Simulation summary

With HSEsol, we obtain for the (100) Au1 Ba1 Mg1 surface (P4/nmm, no. 129) (13.4 Å thick film) (remark: doubtful) a density of electronic states g(E) within roughly 0.2 eV on either side of the Fermi level of 0.696 states/eV per atom.
With HSEsol, we obtain for the (110) Cr1 Mn4 Nb5 surface (P4/mmm, no. 123) (8.6 Å thick film) a density of electronic states g(E) within roughly 0.2 eV on either side of the Fermi level of 0.589 states/eV per atom, a spin polarisation of the electronic states near the Fermi level of -23.46 % and a largest atomic spin magnetic moment of 3.620 Bohr magnetons.
Calculations on the (100) C1 Hf1 Ti2 surface (Cmmm, no. 65) (4.6 Å thick film) with r²SCAN+SOC yield a density of electronic states g(E) within roughly 0.2 eV on either side of the Fermi level of 1.231 states/eV per atom.
Calculations on the (110) Ir2 Sc3 Sn1 surface (P4/mmm, no. 123) (8.8 Å thick film) with r2SCAN yield a density of electronic states g(E) within roughly 0.2 eV on either side of the Fermi level of 0.613 states/eV per atom.
With MS1, we obtain for the (001) surface of CoPt (P4/nmm) (14.4 Å film) a density of electronic states g(E) within roughly 0.2 eV on either side of the Fermi level of 0.958 states/eV per atom, a spin polarisation of the electronic states near the Fermi level of -59.81 % and a largest atomic spin magnetic moment of 2.086 Bohr magnetons.
With MS-B86bl, we obtain for the (10-11) Ga1 Mg3 surface (R-3m, no. 166) (10.4 Å thick film) (remark: doubtful: the cells may differ in a second way, such as a distortion that only some of them made, so their differences needn't come from the stated change) a density of electronic states g(E) within roughly 0.2 eV on either side of the Fermi level of 0.312 states/eV per atom.
Calculations on Hf3 Se1 (Cmcm, no. 63) with r²SCAN+SOC yield a density of electronic states g(E) within roughly 0.2 eV on either side of the Fermi level of 0.576 states/eV per atom.
With BEEF-vdW, we obtain for Au3Cu (R-3m) a density of electronic states g(E) within roughly 0.2 eV on either side of the Fermi level of 0.283 states/eV per atom and a mean Fermi velocity ⟨vF⟩ of 12.18 10⁵ m/s.
With mBEEF, we obtain for the (100) surface of LaSnSe (I4/mmm) (8.4 Å film) a density of electronic states g(E) within roughly 0.2 eV on either side of the Fermi level of 0.529 states/eV per atom.
With OFR2, we obtain for the (100) surface of Nb2W2Mo3 (C2/m) (14.9 Å film) a density of electronic states g(E) within roughly 0.2 eV on either side of the Fermi level of 0.702 states/eV per atom.
With r2SCAN, we obtain for the (010) Mo3 Nb1 V1 surface (Cmcm, no. 63) (15.6 Å thick film) a density of electronic states g(E) within roughly 0.2 eV on either side of the Fermi level of 0.750 states/eV per atom.
Calculations on the (110) Mg4 Sr1 surface (I4/m, no. 87) (10.2 Å thick film) with HSE06 yield a density of electronic states g(E) within roughly 0.2 eV on either side of the Fermi level of 0.641 states/eV per atom.
With OFR2, we obtain for Pt1 Rh1 (I4_1/amd, no. 141) a density of electronic states g(E) within roughly 0.2 eV on either side of the Fermi level of 1.714 states/eV per atom and a mean Fermi velocity ⟨vF⟩ of 3.750 10⁵ m/s.
Calculations on the (001) surface of ScIrAl2 (Cmcm) (3.5 Å film) with r²SCAN+SOC yield a density of electronic states g(E) within roughly 0.2 eV on either side of the Fermi level of 0.652 states/eV per atom.
With r2SCAN, we obtain for a (110)-oriented film of Ag2 Al1 Ti1 (around 8 angstroms thick, outermost titanium swapped out for tantalum) a density of electronic states g(E) within roughly 0.2 eV on either side of the Fermi level of 0.717 states/eV per atom.
Calculations on Nb1 Ti2 Zn3 (P4/mmm, no. 123) with HISS+SOC yield a density of electronic states g(E) within roughly 0.2 eV on either side of the Fermi level of 0.543 states/eV per atom.
Calculations on the (110) Co5 Hf4 Y1 surface (P4/mmm, no. 123) (8.9 Å thick film) with HSE06 yield a density of electronic states g(E) within roughly 0.2 eV on either side of the Fermi level of 0.412 states/eV per atom, a spin polarisation of the electronic states near the Fermi level of 16.33 % and a largest atomic spin magnetic moment of 1.690 Bohr magnetons.
With r2SCAN, we obtain for the (100) Pd4 Pt1 Ta2 surface (C2/m, no. 12) (8.9 Å thick film) a density of electronic states g(E) within roughly 0.2 eV on either side of the Fermi level of 0.622 states/eV per atom.
With HISS, we obtain for the (101) Mg5 Y1 surface (P4/mmm, no. 123) (6.7 Å thick film) (remark: doubtful) a density of electronic states g(E) within roughly 0.2 eV on either side of the Fermi level of 0.742 states/eV per atom.
Calculations on the (11-20) Mo2 Ru5 surface (R-3m, no. 166) (4.0 Å thick film) with LDA yield a density of electronic states g(E) within roughly 0.2 eV on either side of the Fermi level of 1.450 states/eV per atom.
Calculations on the (10-11) Ag4 Au1 surface (R-3m, no. 166) (7.4 Å thick film) with HSE06 yield a density of electronic states g(E) within roughly 0.2 eV on either side of the Fermi level of 0.232 states/eV per atom.
Calculations on the (11-20) Ba6 Ir1 Pt1 surface (R-3, no. 148) (7.6 Å thick film) with PBEsol yield a density of electronic states g(E) within roughly 0.2 eV on either side of the Fermi level of 0.989 states/eV per atom.
Calculations on the (100) surface of ZrAsS (Immm) (5.4 Å film) with MS0 (remark: doubtful) yield a density of electronic states g(E) within roughly 0.2 eV on either side of the Fermi level of 0.351 states/eV per atom.
With mTASK, we obtain for Sc3Pt2Ga3 (P-62m) a density of electronic states g(E) within roughly 0.2 eV on either side of the Fermi level of 0.464 states/eV per atom.